Computed values

1. trigonal ordered GeS0.5Te1.5 [No. 164]: DFT-LDA (remark: doubtful: it includes the strain energy of another functional's geometry) enthalpy of formation -0.03 eV atom⁻¹
2. rhombohedral ordered Cd0.75Zn0.25Se0.5Te0.5 [No. 160]: Stillinger-Weber (force field) (remark: without LO-TO splitting) highest phonon wavenumber at q = 0 (without LO–TO splitting) 270 cm-1
3. rhombohedral Sr2IrGe [No. 160]: DFT (PBEsol) theoretical energy band gap 0.00 eV
4. trigonal ytterbium oxysulfide [No. 164], at 6 GPa: r2SCAN+rVV10 electron band mass 0.64 mₑ